Computed values

| compound | space group | system | theory | remark | result | measured |
|---|---|---|---|---|---|---|
| KAcTe$_2$ | R$\bar{3}$m, No. 166 | - | r2SCAN+rVV10 | - | computed E$_{gap}$ 2.16 eV | - |
| Hf5Ge3Si2O20 | I-4 | interstitial H | r2SCAN | - | interstitial hydrogen binding energy -2.84 eV; lattice volume expansion due to a single hydrogen interstitial 8.0 Å3; change in the cell's net magnetic moment due to a single hydrogen interstitial 1 μB | - |
| ordered In$_{0.5}$Ga$_{0.25}$Al$_{0.25}$N | R3m, No. 160 | - | r2SCAN+rVV10 | - | bulk modulus B 167 GPa | - |
| BiSb (bismuth antimonide) | R3m, No. 160 | - | r2SCAN+D4 | - | density 8.21 g/cc; energy above the convex hull of competing phases -9 meV/atom; D(E$_F$) 0.02 per eV per atom | BiSb (R-3m): density = 8.392 g/cm³ (284.15 K, specific gravity of Bi-Sb alloy) |
| KMo$_2$(PO$_4$)$_3$ | C2, No. 5 | double counting: following, kelvin: 1200 | PBEsol+DMFT at 1200 K, paramagnetic | - | energy gap from paramagnetic DMFT 0.4 eV; largest screened local moment along one axis from paramagnetic DMFT 1.80 μB; highest DMFT-calculated instantaneous local moment along the quantization axis 2.14 μB | - |
| Cd$_2$ZnSe$_3$ | Pnma, No. 62 | sodium dopant on a cadmium site | the study of a defect (r2SCAN+rVV10, against HSE06's band edges, with one trapped carrier's self-interaction removed) | - | impurity formation energy for a Fermi level at the center of the band gap 0.42 eV | - |
| Mg$_3$B$_{14}$C$_6$N$_8$ | P$\bar{3}$, No. 147 | - | r2SCANh | - | computed minimum direct band gap 2.65 eV; density 2.32 g/cc; energy above the convex hull of competing phases 107 meV/atom | - |
| Ca$_3$GdAgPd$_{11}$O$_{16}$ | Cm, No. 8 | - | r2SCAN | - | density 7.70 g/cc; energy above the convex hull of competing phases 28 meV/atom; cohesive energy E$_c$ 4.60 eV/atom | - |
| KAgF$_2$ | R$\bar{3}$m, No. 166 | - | r2SCAN | - | density 4.64 g/cc; cohesive energy E$_c$ 3.39 eV/atom | - |
| NaScSnO4 | Pmc21 | - | LDA | - | formation energy from the elements -2.67 eV/atom | - |
| alpha-titanium(10$\bar{1}$1) surface | - | - | r2SCAN | - | WF 3.97 eV | Ti (P63/mmc): work function = 4.3 eV (approximate value) |
| Cu$_2$WTe$_2$Se$_2$ | Fmm2, No. 42 | neutral copper vacancy defect, copper chemical potential at its upper limit | r2SCAN | - | energy of formation 1.02 eV | - |
| CsNO2 | P3121 | - | r2SCAN | - | volume 20.6 Å³ per atom | - |
| MoB2O6 | P2221 | - | r2SCAN | - | volume 12.6 Å³ per atom | - |
| Ti$_{16}$Ru$_{15}$Te | Fm$\bar{3}$m, No. 225 | - | r2SCAN | - | density 8.52 g/cc; energy above the convex hull of competing phases 102 meV/atom; cohesive energy E$_c$ 6.10 eV/atom; D(E$_F$) 0.41 per eV per atom | - |
| Co$_9$Ga$_8$Sb$_2$($\bar{2}$12) surface | P$\bar{1}$, No. 2 | - | r2SCAN | - | WF 4.52 eV | - |
| TiPd$_8$(211) surface | I4/mmm, No. 139 | - | r2SCAN | - | surface energy per unit area 1.84 J/m2 | - |
| CaPd$_9$Hg$_2$ | I4/mmm, No. 139 | hydrogen interstitial | r2SCAN | - | interstitial hydrogen binding energy 0.55 eV; lattice volume expansion due to a single hydrogen interstitial 2.4 Å3; change in the cell's net magnetic moment due to a single hydrogen interstitial 0.00 μB | - |
| benitoite-type BaSi$_4$O$_9$ | - | - | r2SCAN | - | stabilisation energy of the self-trapped hole relative to the delocalised hole 0.70 eV; STH level depth 1.96 eV; depth of the self-trapped hole level on O 1.96 eV | - |
| stillwellite-type BaBAsO$_5$ | - | carriers: electrons | HSE06 with spin-orbit coupling where it matters, over all directions | - | electron effective mass m* 0.52 m0 | - |
| CdSiAs2 | Pna21 | - | r2SCAN | - | formation energy from the elements -0.20 eV/atom | CdSiAs2 (I-42d): formation enthalpy = -0.193 eV/atom |
| CsAlTe$_2$ | C2/m, No. 12 | - | HSE06 | - | computed minimum direct band gap 2.89 eV; computed E$_g$^SOC 2.57 eV | - |
| Bi$_8$Mo$_7$Se$_{14}$S$_{12}$ | R3, No. 146 | - | r2SCAN+rVV10 | - | formation energy from the elements -0.69 eV/atom | - |
| Sc$_3$Ti$_3$N$_5$ | P2$_1$/c, No. 14 | - | r2SCAN | - | bulk modulus B 208 GPa | - |
| BeAl$_2$Si$_{34}$C$_{36}$ | Cm, No. 8 | - | r2SCAN | - | high-frequency dielectric constant ε$_∞$ (r2SCAN) 6.67 | - |
| ordered Y$_2$Mg$_{0.25}$Cd$_{0.75}$Se$_4$ | P$\bar{4}$m2, No. 115 | - | r2SCAN+rVV10 | - | density 4.90 g/cc; energy above the convex hull of competing phases 5 meV/atom; cohesive energy E$_c$ 4.81 eV/atom | - |
| BaSmAlO$_4$ | P2$_1$2$_1$2$_1$, No. 19 | - | HSE06 | 4f levels left out | computed E$_{gap}$ 5.83 eV | - |
| ScTa$_2$N | I4/mmm, No. 139 | - | r2SCAN | - | net magnetization 0.00 Bohr magnetons per atom | - |
| Zn$_2$PtO$_4$ | Imma, No. 74 | - | HSE06 | - | computed minimum direct band gap 2.76 eV; computed E$_g$^SOC 2.50 eV; density 8.27 g/cc; energy above the convex hull of competing phases 12 meV/atom | - |
| NaAcTe$_2$ | R$\bar{3}$m, No. 166 | - | HSE06 | - | computed minimum direct band gap 2.92 eV; computed E$_g$^SOC 2.00 eV | - |
| MgBe$_2$N$_2$ | P$\bar{3}$m1, No. 164 | - | G₀W₀@r2SCAN | - | computed G0W0 band gap 6.24 eV | - |
| CaMo$_2$O$_4$ | Fd$\bar{3}$m, No. 227 | - | r2SCAN+U | with most of the surface rearranged | elongation of the equilibrium crystal habit 1; flatness of the minimum-surface-energy crystal shape 1; area-weighted mean surface energy from the Wulff construction 1.41 J/m2; energy of formation of a 5 nm nanocrystal -2.199 eV/atom; equilibrium morphology sphericity 0.94 | - |